Hf2Cu4ZnAl in P-3m1 / r²SCAN / average QTAIM atomic volume of Hf: 14.3 Å³ / average QTAIM atomic volume of Cu: 16.5 Å³ / average QTAIM atomic volume of Zn: 14.3 Å³ / average QTAIM atomic volume of Al: 10.1 Å³